{"formula": "five-coordinate site of GaF3(01-12)", "case": "reaction Ga* + 3 F* + 2 H(Me2amd)(g) → Ga vacancy + GaF(Me2amd)2(g) + 2 HF(g) (Me2amd = N,N'-dimethylacetamidinate) at a top Ga atom (originally bonded to 5 F), 2.01 nm² slab cell", "xc": "rev-vdW-DF2//r2SCAN+rVV10", "remark": "r2SCAN+rVV10 missed its lab check on which materials etch", "ΔE_rxn per atom removed (overall reaction) [eV]": 3.33}
{"formula": "bulk ZrF4 crystal", "sg": "C2/c", "case": "etch reaction ZrF4(s) + CH3CN(g) → ZrF4(CH3CN)(g)", "xc": "rev-vdW-DF2//r2SCAN+rVV10", "remark": "only r2SCAN+rVV10 has a lab check's verdict", "ΔE_rxn per atom removed (overall reaction) [eV]": 1.18}
{"formula": "(101) facet of anatase TiO2, fluorinated with 10.3 F per nm²", "case": "reaction Ti* + 4 F* + 3 Al(CH3)3(g) → Ti vacancy + TiF(CH3)3(g) + 3 AlF(CH3)2(g) at a top Ti atom (originally bonded to 4 O and 2 F), 1.16 nm² slab cell", "xc": "RPBE//r2SCAN+rVV10", "remark": "r2SCAN+rVV10 missed its lab check on which materials etch", "ΔE_rxn per atom removed (overall reaction) [eV]": 1.70}
{"formula": "ScF3(100) at its sixfold site", "case": "reaction Sc* + 3 F* + 3 CH4(g) → Sc vacancy + Sc(CH3)3(g) + 3 HF(g) at a top Sc atom (originally bonded to 6 F), 1.62 nm² cell", "xc": "HSE06-D3(BJ)//r2SCAN+rVV10", "remark": "r2SCAN+rVV10 missed its lab check on which materials etch; includes a rearrangement of the surface; the vacancy's form may be peculiar to r2SCAN+rVV10", "ΔE_rxn per atom removed (overall reaction) [eV]": 12.86}
{"formula": "bulk YF3 crystal", "sg": "Pnma", "case": "etch reaction YF3(s) + 3 CH3OH(g) → Y(OCH3)3(g) + 3 HF(g)", "xc": "ωB97M-V//r2SCAN+rVV10", "remark": "only r2SCAN+rVV10 has a lab check's verdict", "ΔE_rxn per atom removed (overall reaction) [eV]": 6.55}
{"formula": "bulk ZnO crystal", "sg": "P63mc", "case": "etch reaction ZnO(s) + 2 HCl(g) + 2 NH3(g) → ZnCl2(NH3)2(g) + H2O(g)", "xc": "rev-vdW-DF2//r2SCAN+rVV10", "remark": "only r2SCAN+rVV10 has a lab check's verdict", "ΔE_rxn per atom removed (overall reaction) [eV]": -1.70}
{"formula": "bulk MgO", "sg": "Fm-3m", "case": "etch reaction MgO(s) + 2 CH3COOH(g) → Mg(CH3COO)2(g) + H2O(g)", "xc": "RPBE//r2SCAN+rVV10", "remark": "only r2SCAN+rVV10 has a lab check's verdict", "ΔE_rxn per atom removed (overall reaction) [eV]": 0.29}
{"formula": "(100) HfF4", "case": "reaction Hf* + 4 F* + SiBr4(g) → Hf vacancy + HfF3Br(g) + SiFBr3(g) at a top Hf atom (originally bonded to 6 F), 1.52 nm² slab cell", "xc": "rev-vdW-DF2//r2SCAN+rVV10", "remark": "r2SCAN+rVV10 missed its lab check on which materials etch", "ΔE_rxn per atom removed (overall reaction) [eV]": 2.43}
{"formula": "(10-14) NiCl2", "case": "reaction Ni* + 2 Cl* + H(Me2amd)(g) → Ni vacancy + NiCl(Me2amd)(g) + HCl(g) (Me2amd = N,N'-dimethylacetamidinate) at a top Ni atom (originally bonded to 5 Cl), 1.44 nm² slab cell", "xc": "r2SCAN+rVV10", "remark": "this method missed its lab check on which materials etch", "ΔE_rxn per atom removed (overall reaction) [eV]": 3.48}
{"formula": "surface-fluorinated α-Al2O3(0001), 10.2 F nm⁻²", "case": "reaction Al* + 3 F* + pyridine(g) → Al vacancy + AlF3(py)(g) (py = pyridine) at a top Al atom (originally bonded to 3 F and 3 O), after surface restructuring, in a cell of 1.37 nm²", "xc": "RPBE//r2SCAN+rVV10", "remark": "not checked against measurements; the starting site has a lower form; the surface has many rebuilt forms, and lower ones may exist", "ΔE_rxn per atom removed (overall reaction) [eV]": 1.31}
{"formula": "bulk CoCl2 crystal", "sg": "R-3m", "case": "etch reaction CoCl2(s) + PEt3(g) → CoCl2(PEt3)(g)", "xc": "RPBE//r2SCAN+rVV10", "remark": "only r2SCAN+rVV10 has a lab check's verdict; another spin state is close in energy", "ΔE_rxn per atom removed (overall reaction) [eV]": -0.42}
{"formula": "Cl-covered monoclinic HfO2(-111), 9.2 Cl atoms/nm²", "case": "reaction Hf* + 4 Cl* + HBr(g) → Hf vacancy + HfCl3Br(g) + HCl(g) at a top Hf atom (originally bonded to 4 O and 3 Cl), 1.31 nm² slab cell", "xc": "HSE06-D3(BJ)//r2SCAN+rVV10", "remark": "r2SCAN+rVV10 missed its lab check on which materials etch; includes the strain of a crowded layer; may include a rearrangement of the surface", "ΔE_rxn per atom removed (overall reaction) [eV]": 1.86}
{"formula": "bulk HfF4 crystal", "sg": "C2/c", "case": "etch reaction HfF4(s) + 4 HBr(g) → HfBr4(g) + 4 HF(g)", "xc": "HSE06-D3(BJ)//r2SCAN+rVV10", "remark": "only r2SCAN+rVV10 has a lab check's verdict", "ΔE_rxn per atom removed (overall reaction) [eV]": 2.79}
{"formula": "ZnF2(110)", "case": "reaction Zn* + 2 F* + H(Me2amd)(g) → Zn vacancy + ZnF(Me2amd)(g) + HF(g) (Me2amd = N,N'-dimethylacetamidinate) at a top Zn atom (originally bonded to 5 F), 1.65 nm² cell", "xc": "ωB97M-V//r2SCAN+rVV10", "remark": "r2SCAN+rVV10 missed its lab check on which materials etch", "ΔE_rxn per atom removed (overall reaction) [eV]": 3.72}
{"formula": "CuCl2(001)", "case": "reaction Cu* + 2 Cl* + 2 HI(g) → Cu vacancy + CuI2(g) + 2 HCl(g) at a top Cu atom (originally bonded to 4 Cl), 1.67 nm² cell", "xc": "rev-vdW-DF2//r2SCAN+rVV10", "remark": "r2SCAN+rVV10 missed its lab check on which materials etch; a lower magnetic state may exist; its electronic state is in doubt", "ΔE_rxn per atom removed (overall reaction) [eV]": 1.94}
{"formula": "α-AlF3(01-12) decorated with a single added AlF3 unit", "case": "reaction Al* + 3 F* + HCl(g) → AlF2Cl(g) + HF(g) at the added Al atom (originally bonded to 5 F), 1.92 nm² slab cell", "xc": "RPBE//r2SCAN+rVV10", "remark": "r2SCAN+rVV10 missed its lab check on which materials etch", "ΔE_rxn per atom removed (overall reaction) [eV]": 2.01}
{"formula": "SnF4(001)", "case": "reaction Sn* + 4 F* + Hacac(g) → Sn vacancy + SnF3(acac)(g) + HF(g) at a top Sn atom (originally bonded to 6 F), 1.65 nm² cell", "xc": "HSE06-D3(BJ)//r2SCAN+rVV10", "remark": "r2SCAN+rVV10 missed its lab check on which materials etch", "ΔE_rxn per atom removed (overall reaction) [eV]": 3.58}
{"formula": "bulk InF3 crystal", "sg": "R-3c", "case": "etch reaction InF3(s) + 2 C2H6(g) → InF(C2H5)2(g) + 2 HF(g)", "xc": "ωB97M-V//r2SCAN+rVV10", "remark": "only r2SCAN+rVV10 has a lab check's verdict", "ΔE_rxn per atom removed (overall reaction) [eV]": 4.85}
{"formula": "(10-14) MgCl2", "case": "reaction Mg* + 2 Cl* + NH3(g) → Mg vacancy + MgCl(NH2)(g) + HCl(g) at a top Mg atom (originally bonded to 5 Cl), 1.56 nm² slab cell", "xc": "HSE06-D3(BJ)//r2SCAN+rVV10", "remark": "r2SCAN+rVV10 missed its lab check on which materials etch", "ΔE_rxn per atom removed (overall reaction) [eV]": 4.99}
{"formula": "(0001) LaF3", "case": "reaction La* + 3 F* + TMEDA(g) → La vacancy + LaF3(TMEDA)(g) (TMEDA = tetramethylethylenediamine) at a top La atom (originally bonded to 9 F), 1.33 nm² slab cell", "xc": "HSE06-D3(BJ)//r2SCAN+rVV10", "remark": "not checked against measurements", "ΔE_rxn per atom removed (overall reaction) [eV]": 4.11}
{"formula": "bulk Mo", "sg": "Im-3m", "case": "etch reaction Mo(s) + HCOOH(g) → Mo(HCOO)(g) + 0.5 H2(g)", "xc": "r2SCAN+rVV10", "ΔE_rxn per atom removed (overall reaction) [eV]": 4.94}
{"formula": "(111) SrF2", "case": "reaction Sr* + 2 F* + H(Me2amd)(g) → Sr vacancy + SrF(Me2amd)(g) + HF(g) (Me2amd = N,N'-dimethylacetamidinate) at a top Sr atom (originally bonded to 7 F), 1.29 nm² slab cell", "xc": "HSE06-D3(BJ)//r2SCAN+rVV10", "remark": "r2SCAN+rVV10 missed its lab check on which materials etch", "ΔE_rxn per atom removed (overall reaction) [eV]": 6.98}
{"formula": "ZrO2(-111) (monoclinic, fluorinated surface, 18.0 F/nm²)", "case": "reaction Zr* + 4 F* + PMe3(g) → Zr vacancy + ZrF4(PMe3)(g) at a top Zr atom (originally bonded to already come out onto the surface, 6.4 Å from its site, and has 6 F), after surface restructuring, in a cell of 1.33 nm²", "xc": "HSE06-D3(BJ)//r2SCAN+rVV10", "remark": "not checked against measurements; the surface has many rebuilt forms, and lower ones may exist; the surface is metastable, as it has a lower form", "ΔE_rxn per atom removed (overall reaction) [eV]": 1.55}
{"formula": "Rh(111) slab with an adatom", "case": "reaction Rh* + 3 Hhfac(g) → Rh(hfac)3(g) + 1.5 H2(g) at the added Rh atom (originally bonded to 3 Rh), 1.55 nm² slab cell", "xc": "r2SCAN+rVV10", "remark": "not checked against measurements; r2SCAN+rVV10's magnetism here may be an artefact", "ΔE_rxn per atom removed (overall reaction) [eV]": -1.37}